First-principles data

aqueous [Al(C3H2O4)2(H2O)2]⁻ + C3H2O4²⁻ ⇌ [Al(C3H2O4)3]³⁻ + 2 H2O (ligand, in any protonation state: malonate) was studied in ωB97M-V/SMD//B3LYP-D4 with 12 explicit outer waters (remark: this method missed its lab check; the method's mean absolute error on like measurements is 2.5 log units), where its base-10 logarithm of the binding constant K at 25 °C equals -1.8 and its standard reaction free energy ΔG° at 25 °C equals 10.1 kJ mol⁻¹.